First-principles data

Calculations on rhombohedral In$_{4}$PAsSb$_{2}$ (space group R3m, No. 160) with r²SCAN (remark: without LO-TO splitting) yield an ω$_{max}$(Γ) of 298 cm-1.